Task: estimate the PBEsol+DMFT result for TiZr2S3Se3 in P3m1.
Answer: calculated Eg 0.38 eV

Q: What does DFT (PBEsol) give for Na2GeN2 in I4/mmm (-0.75% biaxial strain parallel to (100))?
A: The E_strained − E_unstrained is 0.688 meV atom⁻¹ and the half-trace of the in-plane stress tensor (compression negative) is -0.920 GPa.